| Compound | Space group | System | Method | Remark | Result |
|---|---|---|---|---|---|
| Fe6Co(101) surface | I4/mmm, no. 139 | 8.3 Å thick layer | PET-OMat-S (machine-learned potential) | - | surface energy 2.68 J/m² |
| Cu7Al | Fm-3m | neutral H interstitial, 32-atom cell | DFT-PBEsol | - | density of states within about 0.4 eV of the Fermi level 0.288 states/eV per atom |
| Hf3C2Si | P63/mmc | Mo substituting for Hf (3-fold site), 1 in 18 | MS0 | - | density of states within about 0.4 eV of the Fermi level 0.275 states/eV per atom |
| C15 LaRh2 | Fd-3m, no. 227 | Fe replacing Rh, site fraction 1/16 | DFT-PBEsol | - | spin polarisation near the Fermi level -14.49 %; net spin moment of the cell 2.588 μB; largest spin moment on one atom 2.538 μB |
| La2Rh3CuGa4 | P-4m2, no. 115 | Sn replacing Ga (site 2 of 3), site fraction 1/16 | DFT-r2SCAN | - | substitution energy 0.27 eV |
| Ra2AsI | R-3m | - | DFT-r2SCAN | - | mean electron mass 0.46 electron masses |
| MgPtPd2 | P4/mmm, no. 123 | Zn replacing Pd, site fraction 1/16 | DFT-PBEsol | - | substitution energy -0.75 eV |
| In8Te3Se4S | P3m1 | neutral In vacancy (site 4 of 8), 48-atom cell, from the pure elements | PET-OMat-S+D3(BJ) (machine-learned potential) | - | defect formation energy 2.66 eV |
| MgY2Sc(110) surface | P4/mmm, no. 123 | 12.4 Å thick layer | DFT (LDA) | - | work function 3.25 eV |
| MgLa2N2(101) surface | I4/mmm, no. 139 | 10.8 Å thick layer | r2SCAN+SOC | - | density of states within about 0.2 eV of the Fermi level 0.483 states/eV per atom |
| Ga4BAs5 | R3m | neutral Ga vacancy (site 1 of 4), 40-atom cell, from the pure elements | DFT-r2SCAN | doubtful: two programs disagree under PBEsol | defect formation energy 2.99 eV |
| Mg2CoZn3 | R-3m | neutral Mg vacancy, 24-atom cell, from the pure elements | BEEF-vdW | - | defect formation energy 1.57 eV |